DFT results

Task: estimate the r²SCAN, Reuss's bound at 300 K result for Ba2LaSbO6 in R-3.
Answer: r2SCAN Reuss-averaged bulk modulus at room temperature 123 GPa